{"compound": "HfY2CaP4", "space_group": "P2/m", "system": "Sc incorporated on the Hf sublattice, 1-in-4 replacement", "method": "DFT-r2SCAN", "a-axis length [angstrom]": 6.812, "lattice parameter b [angstrom]": 3.950, "unit-cell edge length c [angstrom]": 6.889, "average distance from the dopant site to its 6 nearest neighbors [angstrom]": 2.757, "relative change in mean atomic volume [%]": 0.652}
{"compound": "W2ZrO8", "space_group": "P-3m1", "method": "HSE06+BSE", "ground-state direct-exciton binding energy [eV]": 1.157, "first bright exciton energy E_X [eV]": 4.081, "refractive index at λ = 589 nm from the Bethe–Salpeter equation": 2.028}